{"compound": "ScPd", "space_group": "No. 62", "method": "DFT-r2SCAN", "reflection dip wavelength λ_dip [nm]": 400, "reflectance at the dip minimum [%]": 36}